Ge1 V1 Y1 (P4/nmm) by HSE => computed VBM–CBM gap 0.0 eV
PbHfO3 (P21/m), (010) surface, 5.1 Å film by HSEsol => CBM depth below vacuum 2.0 eV
As1 Ge1 P1 Zn1 (I2$_{1}$2$_{1}$2$_{1}$), silicon on the germanium site, 1 in 8 by HSE (remark: doubtful: it includes the strain energy of another functional's geometry) => energy of substitution -0.3 eV
Nb3Mo3AgAl (R3), neutral Nb-on-Ag antisite, 32-atom cell by HSE03 => DOS within ~0.4 eV of E$_{F}$ 0.842 states/eV per atom
Ag2 Cu1 S4 Sn1 (I$\bar{4}$), neutral interstitial oxygen atom, 32-atom cell by HSE => DOS within ~0.4 eV of E$_{F}$ 0.440 states/eV per atom
Ni3In (P63/mmc), (0001) surface, 4.2 Å film by r2SCAN+SOC => vacuum work function 4.6 eV
C1 Co3 Ga1 (Pm$\bar{3}$m), aluminum on the gallium site, 1 in 7 by HSE => DOS within ~0.4 eV of E$_{F}$ 0.323 states/eV per atom
As1 Au6 Cs2 Rb4 Sb3 (Pm) by AM05 => heat of formation -0.4 eV/atom
C1 Na1 (Immm), barium on the sodium site, 1 in 16 by WC (remark: doubtful: it includes the strain energy of another functional's geometry) => energy of substitution 0.5 eV
CsCl-type VTc, (110) surface plane, 8.5 Å film by GGA-PBEsol => DOS within ~0.2 eV of E$_{F}$ 0.922 states/eV per atom
orthorhombic CuGeO$_{3}$ (Pmma), two-dimensional crystal, 1 layer by rVV10 (remark: not the ground state) => average nearest-neighbour interatomic distance 1.826 Å, separation of the outermost nuclei along the surface normal 6.456 Å, cell parameter a 2.973 Å, b lattice parameter 7.650 Å
B1 N4 Zr5 (I4/m), titanium on the zirconium site (next to 1 B and 5 N), 1 in 15 by r2SCAN+D3(BJ)-ATM => energy of substitution 0.5 eV